Q: What does DFT-HSE06 give for Fe on In's site in bixbyite In2O3 (space group Ia-3) (in its lowest form at each charge) (remark: the supercell may bias an open shell's anisotropy; not checked against measurements)?
A: The lowest eigenvalue of the elastic dipole tensor in charge state 0 (positive for lattice expansion) is -7.8 eV, the intermediate principal elastic dipole component, charge 0 (sign convention: positive = expansive) is -7.4 eV and the highest principal component of the elastic dipole tensor, P<sub>max</sub> (charge state 0, positive for expansion of the host) is -6.7 eV.

Q: What does DFT-r2SCAN give for a F interstitial (F<sub>i</sub>) in B1 titanium(IV) carbide (in the lowest-lying minimum on its diffusion path) (remark: a rival form or path lies close; not checked against measurements)?
A: The lowest principal value of the force dipole tensor (positive when it dilates the crystal) is 10.4 eV, the intermediate eigenvalue of the elastic dipole tensor (positive for lattice expansion) is 10.4 eV and the largest eigenvalue of the defect force-dipole tensor (positive when the defect expands the lattice) is 29.0 eV.

Q: What does DD-r²SCAN give for As on N's site next to a vacancy of N in wurtzite AlN (space group P63mc) (in the lowest form on its migration path) (remark: a rival form or path lies close; not checked against measurements)?
A: The min eig(P<sub>ij</sub>), elastic dipole tensor, q = +1, E<sub>F</sub> − E<sub>VBM</sub> = 0 (positive for expansion) is 19.4 eV, the second-largest principal value of the elastic dipole tensor P<sub>ij</sub> at q = +1 with the Fermi level at the valence band edge (positive sign for expansion) is 19.9 eV and the maximum eigenvalue of the elastic dipole tensor P<sub>ij</sub> for q = +1 and E<sub>F</sub> = E<sub>VBM</sub> (positive = expansive) is 25.4 eV.

Task: estimate the DFT-HSE06 result for a B–Cu defect pair (B<sub>Si</sub>–Cu<sub>i</sub>) in alpha-quartz silicon(IV) oxide (space group #154) (global-minimum configuration found for each charge state) (remark: not checked against measurements).
Answer: lowest eigenvalue of the elastic dipole tensor in charge state 0 (positive for lattice expansion) -3.3 eV, intermediate principal elastic dipole component, charge 0 (sign convention: positive = expansive) -2.2 eV and highest principal component of the elastic dipole tensor, P<sub>max</sub> (charge state 0, positive for expansion of the host) 1.9 eV